{"compound": "In2Te5", "space_group": "Cmc21", "system": "sheet, 2 layers", "method": "LDA", "electron affinity [eV]": 4.2}
{"compound": "Pt4GeSi3", "space_group": "Pm", "method": "LAK", "density of states within about 0.4 eV of the Fermi level [states/eV per atom]": 0.223}